First-principles data

1. monoclinic MgPH (space group C2, no. 5): DFT-r2SCAN volume 17.3 Å³ per atom